Computed values

crystal; symmetry; theory; result
CuNiPtS4; Imma; r²SCAN; "resistivity–mean free path product along the worst axis 62.9 ×10⁻¹⁶ Ω m²; current spin polarisation P 100 %"
NdMgSn; I4/mmm; r²SCAN; resistivity–mean free path product along the worst axis 48.0 ×10⁻¹⁶ Ω m²
hexagonal Pd2Ge; P-62m, hexagonal; r²SCAN; resistivity–mean free path product along the worst axis 19.8 ×10⁻¹⁶ Ω m²
Mg2Ag4Ga; P1, triclinic; r²SCAN; resistivity–mean free path product along the worst axis 16.5 ×10⁻¹⁶ Ω m²
titanium diselenide; R-3m, rhombohedral; r2SCAN+rVV10; resistivity–mean free path product along the worst axis 280 ×10⁻¹⁶ Ω m²
ScCuGa2; Cmcm; r²SCAN; resistivity–mean free path product along the worst axis 35.2 ×10⁻¹⁶ Ω m²
BaZr4S8; R-3m; r2SCAN+rVV10; resistivity–mean free path product along the worst axis 366 ×10⁻¹⁶ Ω m²
Hf3SiN; Cmcm, orthorhombic; r²SCAN; resistivity–mean free path product along the worst axis 33.0 ×10⁻¹⁶ Ω m²
TiFeRh2; P4/mmm; r²SCAN; resistivity–mean free path product along the worst axis 14.5 ×10⁻¹⁶ Ω m²
Ag5Zn4Sn; P4/mmm; r²SCAN; resistivity–mean free path product along the worst axis 13.7 ×10⁻¹⁶ Ω m²
Sc7Zr2; P-31m, trigonal; r²SCAN; resistivity–mean free path product along the worst axis 28.5 ×10⁻¹⁶ Ω m²
Sc10Sn3Sb3; P-62m; r²SCAN; resistivity–mean free path product along the worst axis 29.3 ×10⁻¹⁶ Ω m²
Mg4Rh5Ga; P4/mmm; r²SCAN; resistivity–mean free path product along the worst axis 15.0 ×10⁻¹⁶ Ω m²
NbMo; Imma, orthorhombic; r²SCAN; resistivity–mean free path product along the worst axis 8.35 ×10⁻¹⁶ Ω m²
CaAgAl2; R-3m; r²SCAN; resistivity–mean free path product along the worst axis 22.0 ×10⁻¹⁶ Ω m²
ZrFeAs; I4/mmm, tetragonal; r²SCAN; "resistivity–mean free path product along the worst axis 21.9 ×10⁻¹⁶ Ω m²; current spin polarisation P 10 %"
Mg3NiCu2; Cmmm, orthorhombic; r²SCAN; resistivity–mean free path product along the worst axis 9.28 ×10⁻¹⁶ Ω m²
CaCuMnSe3; P21/m; r²SCAN; "resistivity–mean free path product along the worst axis 77.1 ×10⁻¹⁶ Ω m²; current spin polarisation P 74 %"
VMo; Cmmm, orthorhombic; r²SCAN; resistivity–mean free path product along the worst axis 6.65 ×10⁻¹⁶ Ω m²
PdPtTe4; P2/m, monoclinic; r2SCAN+rVV10; resistivity–mean free path product along the worst axis 18.9 ×10⁻¹⁶ Ω m²
ordered Mg1.5Zn4.5Pd; Immm, orthorhombic; r²SCAN; resistivity–mean free path product along the worst axis 16.1 ×10⁻¹⁶ Ω m²
CrMn2Fe6; C2/m; r²SCAN; "resistivity–mean free path product along the worst axis 18.5 ×10⁻¹⁶ Ω m²; current spin polarisation P 53 %"
LaRuGeSi2; I4mm; r²SCAN; resistivity–mean free path product along the worst axis 22.1 ×10⁻¹⁶ Ω m²
ScZr5N4; C2/m, monoclinic; r²SCAN; resistivity–mean free path product along the worst axis 38.6 ×10⁻¹⁶ Ω m²